DFT results

r²SCAN predicts that tetragonal Ga3Ge2Li3Si (space group #115) has a volumetric mass density of 4.31 g/cm³, an energy above the lowest-energy combination of other phases of 5 meV atom⁻¹ and a crystal binding energy relative to isolated atoms of 3.15 eV atom⁻¹.